Simulation summary

Q: What does PBEsol give for dichromium carbide (Cr2C) [P-31m, no. 162] (wavelength: 633, thickness: 10)?
A: The CIE b* is 2, the CIE 1976 a,b chroma is 2, the solar absorptivity of a planar surface is 36 %, the luminous transmittance in daylight (10 nm film) is 17 %, the spectral bandwidth of optical hyperbolicity is 0.00 eV and the ΔR between polarizations at 633 nm is 1 points.